Computed values

PBEsol gives Cu<sub>3</sub>W<sub>4</sub> (No. 191) a N(E) within ~0.2 eV of E<sub>F</sub> of 0.816 states/eV per atom, a G<sub>Hill</sub> of 65.80 GPa, a Hill Young's modulus E<sub>H</sub> of 182.6 GPa, a C11 of 365.1 GPa, a C12 of 279.4 GPa and a C13 of 160.4 GPa.

HSE06 predicts that Mo<sub>5</sub>NbPt<sub>2</sub> (No. 115) has a N(E) within ~0.2 eV of E<sub>F</sub> of 0.779 states/eV per atom.

rev-vdW-DF2 gives Cu<sub>2</sub>Ti<sub>5</sub>W (No. 139) a N(E) within ~0.2 eV of E<sub>F</sub> of 1.336 states/eV per atom.

PBEsol predicts that Ti2W2C3 (C2/m) has a N(E) within ~0.2 eV of E<sub>F</sub> of 0.340 states/eV per atom, a G<sub>Hill</sub> of 172.4 GPa, a Hill Young's modulus E<sub>H</sub> of 425.8 GPa, a ν<sub>H</sub> of 0.235, a polycrystalline longitudinal elastic wave velocity v<sub>l</sub> of 6.810 km/s and a polycrystalline transverse sound velocity of 4.010 km/s.

LAK predicts that CuTl<sub>5</sub>Y (No. 123) (on the lattice of YCuIn5) (remark: doubtful) has a N(E) within ~0.2 eV of E<sub>F</sub> of 0.455 states/eV per atom.

HSE12 gives Heusler Co<sub>2</sub>GaMn (+1.6% uniaxial strain along [110]) a N(E) within ~0.2 eV of E<sub>F</sub> of 0.204 states/eV per atom, a degree of spin polarisation around E<sub>F</sub> of 10.94 % and a largest local spin magnetic moment μ<sub>spin</sub> of 4.149 μB. Experiment gives unstrained Co2GaMn (L21, Fm-3m) an ordered moment of 3 μB (for Mn).

HSE06+D3(BJ) gives ordered Zr<sub>0.5</sub>Ti<sub>0.5</sub>Te<sub>2</sub> (No. 10) (remark: doubtful) a N(E) within ~0.2 eV of E<sub>F</sub> of 0.250 states/eV per atom.

optB88-vdW gives AlMo<sub>5</sub> (No. 65) a N(E) within ~0.2 eV of E<sub>F</sub> of 0.982 states/eV per atom.

PBEsol predicts that Ir<sub>3</sub>Li (No. 123) (on the lattice of Ir3Zn) (remark: doubtful) has a N(E) within ~0.2 eV of E<sub>F</sub> of 0.680 states/eV per atom.

optB86b-vdW+U+SOC predicts that Al<sub>3</sub>Cu<sub>2</sub>Y (No. 191) has a N(E) within ~0.2 eV of E<sub>F</sub> of 0.262 states/eV per atom.

LDA gives Cu<sub>2</sub>GePt<sub>3</sub> (No. 65) a N(E) within ~0.2 eV of E<sub>F</sub> of 0.309 states/eV per atom.

r2SCAN gives B20 AlPd (+1% biaxial strain in the (001) plane) a N(E) within ~0.2 eV of E<sub>F</sub> of 0.257 states/eV per atom, an energy difference ΔE with respect to the unstrained lattice of 2.454 meV atom⁻¹ and a direction-averaged in-plane stress σ<sub>ip</sub> (positive for tension) of 2.705 GPa.

r2SCAN gives GeTiV (No. 189) a N(E) within ~0.2 eV of E<sub>F</sub> of 0.689 states/eV per atom, a degree of spin polarisation around E<sub>F</sub> of 9.32 %, a largest local spin magnetic moment μ<sub>spin</sub> of 1.520 μB and an energy difference ΔE with respect to the P4/nmm phase of 77.76 meV atom⁻¹.

PBEsol gives FeSi (iron monosilicide) (No. 221) (-1% biaxial strain in the (111) plane) a N(E) within ~0.2 eV of E<sub>F</sub> of 0.340 states/eV per atom, an energy difference ΔE with respect to the unstrained lattice of 2.451 meV atom⁻¹ and a direction-averaged in-plane stress σ<sub>ip</sub> (positive for tension) of -3.990 GPa.

LDA gives AlAsTe<sub>2</sub> (No. 160) (on the lattice of TlAsTe2) a N(E) within ~0.2 eV of E<sub>F</sub> of 0.193 states/eV per atom and an average v<sub>F</sub> of 4.784 10⁵ m/s.

HSE06 predicts that ScTa<sub>3</sub>Zr<sub>2</sub> (No. 189) has a N(E) within ~0.2 eV of E<sub>F</sub> of 0.896 states/eV per atom.

rVV10 predicts that 1T-niobium diselenide (+1.5% uniaxial strain along [1-100]) has a N(E) within ~0.2 eV of E<sub>F</sub> of 0.665 states/eV per atom, an average v<sub>F</sub> of 4.129 10⁵ m/s, an energy difference ΔE with respect to the unstrained lattice of 1.546 meV atom⁻¹ and a uniaxial stress (tension positive) of 1.449 GPa.

r2SCAN predicts that Ga<sub>3</sub>TiV<sub>2</sub> (No. 65) (+2.4% uniaxial strain along [010]) has a N(E) within ~0.2 eV of E<sub>F</sub> of 0.490 states/eV per atom, an energy difference ΔE with respect to the unstrained lattice of 2.808 meV atom⁻¹ and a uniaxial stress (tension positive) of 2.690 GPa.

PBEsol predicts that AgAlScZn (No. 216) (on the lattice of ScCuZnAl) has a N(E) within ~0.2 eV of E<sub>F</sub> of 0.281 states/eV per atom, an average v<sub>F</sub> of 8.157 10⁵ m/s, a polarization-averaged intraband plasma energy of 5.782 eV and an orientation-averaged ρλ product of 12.05 10⁻¹⁶ Ω m².

PBEsol+SOC gives AlCo<sub>2</sub>Cu (No. 139) a N(E) within ~0.2 eV of E<sub>F</sub> of 1.482 states/eV per atom, a largest local spin magnetic moment μ<sub>spin</sub> of 1.066 μB and a maximum on-site orbital magnetic moment (absolute value) of 0.085 μB.

optB86b-vdW gives Ga<sub>6</sub>MgSc (No. 123) a N(E) within ~0.2 eV of E<sub>F</sub> of 0.476 states/eV per atom.

HSE06 predicts that CHfSnZr (No. 164) has a N(E) within ~0.2 eV of E<sub>F</sub> of 0.287 states/eV per atom, a G<sub>Hill</sub> of 95.16 GPa, a Hill Young's modulus E<sub>H</sub> of 234.0 GPa, a C11 of 256.9 GPa, a C12 of 69.64 GPa and a C13 of 95.51 GPa.

optPBE-vdW predicts that PdAl2 (Fm-3m) has a N(E) within ~0.2 eV of E<sub>F</sub> of 0.397 states/eV per atom and an average v<sub>F</sub> of 10.40 10⁵ m/s.

SG4 gives Mo<sub>5</sub>W (No. 12) a N(E) within ~0.2 eV of E<sub>F</sub> of 0.572 states/eV per atom.